Simulation summary

| compound | symmetry | case | method | remark | result |
|---|---|---|---|---|---|
| BaLa2Se3 | P-3m1 | +3.6% shear strain between [11-20] and [0001] | HSE06 hybrid DFT | without LO-TO splitting | ω_max(Γ) 195 1/cm |
| ScInN2 | C2/m, #12 | - | DFT (PBEsol) | - | calculated min. direct gap 1.438 eV |